Simulation summary

Within DFT (PBE), Zr4ZnGeC2 [P-6m2, hexagonal] ([11-20] axis strained by +2.4%, remaining dimensions unchanged) is found to have a mean nearest-neighbour distance of 2.470 angstrom, a d_min(C–first shell) of 2.297 angstrom and a longest center-to-vertex distance in the C coordination polyhedron of 2.333 angstrom.

the titanium tantalum nitride TiTaN2 [P3m1, trigonal] (fixed TiWN2 cell) was studied in DFT (PBEsol), where its DOS within ~0.2 eV of EF equals 0.666 states/eV per atom and its average electron speed at the Fermi level equals 3.036 10⁵ m/s.

Within PBE+U, Ag2Mn2OF6 [Fd-3m, cubic] is found to have a formation enthalpy of -2.1 eV/atom.

Pb2HfTiO6 [Pmm2] (-0.5% biaxial strain in the (100) plane) was studied in DFT (PBEsol), where its calculated VBM–CBM gap equals 2.3 eV.

Within DFT (PBEsol), HfTiW2Mo2 intermetallic [Imm2, orthorhombic] is found to have a volume of 17 Å³/atom.

Within r2SCAN+rVV10, AgIn3 [I4/mmm] (remark: doubtful: it includes the strain energy of another functional's geometry) is found to have a formation enthalpy of 0.0 eV/atom.

Ga2Al2N3As [Pm, monoclinic] (under uniaxial strain of -1% in the [100] direction) was studied in PET-OMAD-S (machine-learned potential), where its volume equals 13 Å³/atom.

Al2PAs [P3m1] (+1.5% biaxial strain in the (0001) plane) was studied in HSE06@PBE, where its calculated VBM–CBM gap equals 2.1 eV.